First-principles data

At the HSE06 level, the (0 1 0) surface of AlGePSr$_2$ (P2$_1$/m, No. 11) (8.5 Å thick) shows an ionization energy of 3.0 eV.
According to PBEsol+D3(BJ), the (11$\bar{2}$0) surface of BeMgSe$_2$ (P3m1, No. 156) (9.7 Å thick) has an ionization energy of 5.8 eV.
At the r2SCAN level, the (11$\bar{2}$0) surface of B$_2$Ga$_2$InSb$_5$ (R3m, No. 160) (8.2 Å thick) shows an ionization energy of 4.7 eV.
According to r2SCAN, the (1 1 0) surface of hafnium monosulfide (I4$_1$md, No. 109) (13.1 Å thick) has an ionization energy of 2.9 eV.
According to HSE06, the (11$\bar{2}$0) surface of Al$_3$As$_3$InSb (P3m1, No. 156) (4.2 Å thick) has an ionization energy of 5.9 eV.
According to TM, V$_{O}^{0}$ in a sheet of AsCuO$_2$ (simulation box of 32 atoms) (remark: doubtful) has an ionization energy of 4.5 eV.
At the r2SCAN level, the (0 1 0) surface of Br$_3$CaIn (Cmcm, No. 63) (13.8 Å thick) shows an ionization energy of 6.0 eV.
At the r2SCAN level, Lu$_{Sc}$ in a sheet of scandium oxybromide (on 1 of 8 sublattice sites) shows an ionization energy of 7.6 eV.
According to r2SCAN, the (1 1 0) surface of I$_3$InSn (C2/m, No. 12) (17.2 Å thick) has an ionization energy of 5.6 eV.
At the TASK level, a sheet of HfTeHI (R3m) (2 layers) (remark: doubtful) shows an ionization energy of 3.0 eV.
At the HSE03 level, the (1 0 0) surface of MnN$_3$Zn$_2$ (Cmc2$_1$, No. 36) (9.4 Å thick) (remark: not the ground state; doubtful: this k-mesh is coarse for a metal) shows an ionization energy of 5.2 eV.
At the r2SCAN level, Ti$_{Sc}$ in a sheet of scandium iodide (on 1 of 8 sublattice sites) shows an ionization energy of 5.5 eV.
At the HSE06 level, the (0 1 0) surface of Al$_2$GaSb$_3$ (Cc, No. 9) (6.5 Å thick) shows an ionization energy of 5.2 eV.
According to HISS, the (101) surface of K2MnCl4Br2 (I4/mmm) (17.0 Å film) has an ionization energy of 7.7 eV.
According to r2SCAN-L, the (0 0 1) surface of BaBr$_2$H$_4$O$_2$ (C2/c, No. 15) (11.4 Å thick) has an ionization energy of 6.4 eV.
At the HISS level, the (1 0 0) surface of Cs$_2$PdTe$_2$ (Immm, No. 71) (8.1 Å thick) shows an ionization energy of 2.9 eV.